Formula & Symmetry & Method & Result \\
\hline
Cr1 Ge1 Mn1 O6 & Pmn2$_{1}$ & r2SCAN+U & density 5.41 g/cm³; decomposition energy (negative if stable) 18 meV/atom; total density of states (TDOS) at E$_{F}$ 0.07 per eV per atom \\
Co1 Ga1 O5 Sr2 & Cc & r2SCAN+U & density 5.28 g/cm³; decomposition energy (negative if stable) 3 meV/atom \\